{"compound": "corundum (aluminium oxide)", "system": "substitutional N on the O site adjacent to substitutional Mg on the Al site, +1 charge state, S = 1/2, symmetry close to C1", "method": "DD-PBE0 on HSE06 geometries", "net spin on all the Al atoms [electrons]": 0.01, "net spin on all the Mg atoms [electrons]": 0.01, "net spin on all the N atoms [electrons]": 0.76, "net spin on all the O atoms [electrons]": 0.21}
{"compound": "AlN (aluminium nitride)", "system": "substitutional Pt on the Al site, charge state 0, total spin 3/2, approximate point group C3v", "method": "r²SCAN on HSE06 geometries", "net spin on all the Al atoms [electrons]": 0.15, "net spin on all the N atoms [electrons]": 1.38, "net spin on all the Pt atoms [electrons]": 1.47}
{"compound": "HfZrO4", "space_group": "Pc", "system": "Al on Hf's site next to interstitial H, polar orthorhombic phase, Hf and Zr in alternate (001) planes, charge +1, spin 1/2, about C1 symmetry", "method": "DFT-HSE06", "remark": "a lower, rearranged state exists", "net spin on all the Al atoms [electrons]": -0.01, "net spin on all the H atoms [electrons]": 0.00, "net spin on all the Hf atoms [electrons]": -0.02, "net spin on all the O atoms [electrons]": 1.03, "net spin on all the Zr atoms [electrons]": -0.01}